When an Ag atom occupying a Cu lattice site (site 2 of 3) in SrCa2Cu9 (#12) (1-in-27 replacement) is calculated with HSE06, the mean density of states in a window of roughly ±0.4 eV centred on EF is 0.335 states/eV per atom.
We ran HISS+SOC on a (100)-oriented film of NbNiAs (ca. 9 Å thick, outermost arsenic exchanged for phosphorus) and found that its workfunction is 5.03 eV.
When a (001)-oriented film of V2W5 (t_film ≈ 14 Å, surface ∥ parent {310}_cubic) is calculated with SCAN+rVV10, the theoretical band gap is 0.00 eV.
We ran r2SCAN on the MoFe2Al(110) surface (#225) (film thickness 10.2 Å) (remark: not the ground state; doubtful) and found that its magnetization M is 0.72 Bohr magnetons per atom.
We ran PBEsol on a Li atom occupying a Cu lattice site (4-fold site) in Sr2AgCu3As4 (#21) (1-in-9 replacement) and found that its substitutional energy is -1.14 eV.
When the Mg2PdBi(110) surface (#123) (film thickness 7.0 Å) is calculated with r²SCAN+SOC, the theoretical band gap is 0.00 eV.
When W substituting for Cd in zinc-blende CdS (F-43m) (1 in 16) is calculated with DD-RSH-CAM (remark: doubtful: the run may have ended in a false, metastable or unconverged electronic or spin state), the theoretical largest Eg near the Fermi energy is 2.087 eV, the theoretical electronic gap between occupied and empty levels is 0.000 eV, the M_tot per cell is 0.250 Bohr magnetons and the highest spin magnetic moment among all atomic sites is 0.210 Bohr magnetons. Measurements on undoped CdS (sphalerite, F-43m) find a band gap of 2.4 eV.
We ran SevenNet-0 (machine-learned potential) on NaAg11Sb4O16 (#3) and found that its highest phonon frequency at q = 0 for the cell used in the calculation is 563.1 cm^-1.
We ran PBEsol on the TaZn3(0001) surface (#194) (film thickness 11.1 Å) and found that its workfunction is 4.28 eV.
We ran evGW0@r²SCAN on CdGaSbTe (#160) and found that its theoretical largest Eg near the Fermi energy is 0.585 eV and its theoretical electronic gap between occupied and empty levels is 0.585 eV.
When a Sb atom occupying a S lattice site (site 2 of 3) in PtTa2S6 (#12) (1-in-18 replacement) is calculated with BEEF-vdW, the mean density of states in a window of roughly ±0.4 eV centred on EF is 0.225 states/eV per atom.
When a (001)-oriented film of Ti4Nb2Mo (t_film ≈ 12 Å, surface ∥ parent {11-20}_hex) is calculated with PBEsol, the mean density of states in a window of roughly ±0.2 eV centred on EF is 1.445 states/eV per atom.